- cubic Y2O3 in Ia-3, Hf on Y's site next to interstitial H, charge -1, spin 1/2, on the Y site with 6 O at a mean 2.28 Å, about C1 symmetry, nucleus: Y with 6 O at 2.27 to 2.36 Å, 3.81 Å from the atom with the most spin: HSE06 (remark: hardly checked against measurements for such a metal; the orbital term is left out, and may be large; the isotropic part lacks core polarization) smallest-magnitude principal component of A(⁸⁹Y) -29.3 MHz, ⁸⁹Y HFC principal value (middle in magnitude) -29.4 MHz, ⁸⁹Y HFC principal value (largest in magnitude) -33.8 MHz